Calculations on AlMo4N8 (P-1) (no spin) with r²SCAN yield a density of 5.22 g/cm³ and a cohesive energy of 5.43 eV/atom. Calculations on SrRh5Ge3 (#62) (no spin) with r²SCAN yield a density of 9.26 g/cm³, a cohesive energy of 5.18 eV/atom and a states at Fermi level of 0.394 per eV per atom. Calculations on SbS2F6 (#5) with r2SCAN+rVV10 yield a density of 3.57 g/cm³, an energy above competing phases of 14 meV/atom and a cohesive energy of 3.45 eV/atom. With r2SCAN+rVV10, we obtain for Y2Zn2Se5 (C2/m) a density of 4.97 g/cm³, an energy above competing phases of 60 meV/atom and a cohesive energy of 4.37 eV/atom. With r²SCAN, we obtain for calcium chromite (#51) a density of 4.26 g/cm³, an energy above competing phases of 19 meV/atom and a cohesive energy of 5.63 eV/atom. Experimentally, CaCr2O4 (phase not stated) has a density of 4.8 g/cm³ (pycnometry). With r²SCAN, we obtain for Nb8Fe7IrSb8 (#216) a density of 9.01 g/cm³, an energy above competing phases of 22 meV/atom, a cohesive energy of 4.93 eV/atom and a states at Fermi level of 0.29 per eV per atom. With r2SCAN+rVV10, we obtain for Mn2Te2Se (#63) a density of 6.03 g/cm³, an energy above competing phases of 197 meV/atom, a cohesive energy of 3.35 eV/atom and a states at Fermi level of 0.27 per eV per atom. Calculations on ZnSiO3 (I-4m2) with r²SCAN yield a density of 3.18 g/cm³, an energy above competing phases of 122 meV/atom and a cohesive energy of 5.30 eV/atom. As measured, ZnSiO3 (ilmenite, R-3) has a density of 5.253 g/cm³ (X-ray density, powder X-ray diffraction). Calculations on HfSbSiSe6 (#162) with r2SCAN+rVV10 yield a density of 5.88 g/cm³, an energy above competing phases of 135 meV/atom, a cohesive energy of 4.02 eV/atom and a states at Fermi level of 0.16 per eV per atom. With r²SCAN, we obtain for NaSr2AsI2 (P-3m1) a density of 4.12 g/cm³ and a cohesive energy of 3.31 eV/atom. Calculations on CuAlSnGeAs4 (#82) (no spin) with r²SCAN yield a density of 5.15 g/cm³. With r²SCAN, we obtain for Sr2MoOS3 (P1) a density of 4.26 g/cm³, an energy above competing phases of 116 meV/atom, a cohesive energy of 4.97 eV/atom and a states at Fermi level of 0.07 per eV per atom. Calculations on hexagonal dicobalt germanide with r²SCAN yield a density of 9.16 g/cm³, an energy above competing phases of 138 meV/atom, a cohesive energy of 4.38 eV/atom and a states at Fermi level of 0.62 per eV per atom. As measured, Co2Ge (P63/mmc) has a density of 8.91 g/cm³ (hexagonal, theoretical). With r²SCAN, we obtain for Na4SrLa3Ta2V6O24 (#1) a density of 5.99 g/cm³, an energy above competing phases of 19 meV/atom, a cohesive energy of 6.22 eV/atom and a states at Fermi level of 0.09 per eV per atom. Calculations on Al2NbO5 (#14) with r2SCAN+rVV10 yield a density of 4.90 g/cm³, an energy above competing phases of 37 meV/atom and a cohesive energy of 6.70 eV/atom. With r²SCAN, we obtain for α-RbN3 (I4/mcm) a density of 2.84 g/cm³ and a cohesive energy of 3.96 eV/atom. In the lab, it shows a density of 2.79 g/cm³. With r²SCAN, we obtain for BaCuGaP2 (#66) a density of 5.34 g/cm³, an energy above competing phases of 12 meV/atom and a cohesive energy of 3.85 eV/atom. With r2SCAN+U, we obtain for Cr(SO4)F (#15) a density of 3.46 g/cm³ and an energy above competing phases of -5 meV/atom. With r²SCAN, we obtain for ZrTiCrMn2Ni (#8) a density of 6.69 g/cm³, a cohesive energy of 4.33 eV/atom and a states at Fermi level of 0.804 per eV per atom. Calculations on Li5AsO (#40) with r2SCAN+rVV10 yield a density of 2.43 g/cm³, an energy above competing phases of 37 meV/atom and a cohesive energy of 3.29 eV/atom. With r2SCAN+rVV10, we obtain for HgGeSb2 (#65) a density of 6.52 g/cm³, an energy above competing phases of 192 meV/atom, a cohesive energy of 2.41 eV/atom and a states at Fermi level of 0.15 per eV per atom. Calculations on TiVO3 (#161) with r2SCAN+U yield a density of 4.69 g/cm³. Calculations on Cu2MnHfS4 (#7) with r2SCAN+rVV10 yield a density of 5.67 g/cm³ and a cohesive energy of 4.87 eV/atom. Calculations on SrNiC (#12) with r²SCAN yield a density of 4.88 g/cm³, an energy above competing phases of 35 meV/atom, a cohesive energy of 4.81 eV/atom and a states at Fermi level of 0.29 per eV per atom.